Calculated properties

[TeO(HO₂)₃(OH)₂]− in water, octahedral, singlet, ligand bound by 3 O, protonated at O ×3; ligand, in any protonation state: peroxide | B3LYP-D4/C-PCM with no outer waters | O-H bond length of the most positive H: 0.977 Å | zero-point energy: 211.1 kJ/mol | coordination number of Te: 6